Calculated properties

We ran DFT (LDA) on Hf3PtS3Se5 (space group #156) (+2% biaxial strain in the (0001) plane, other dimensions held) and found that its calculated band gap E_g is 0.33 eV. We ran r2SCAN+SOC on Ti2NbAu (space group P4/mmm) and found that its calculated band gap E_g is 0.00 eV. We ran optB88-vdW on Y2H2SeS3 (space group #6) (+0.75% uniaxial strain along [010]) and found that its calculated band gap E_g is 1.89 eV. We ran DFT-HSE06 on ordered Ge0.4375Si0.5625 (space group #156) and found that its calculated band gap E_g is 0.85 eV.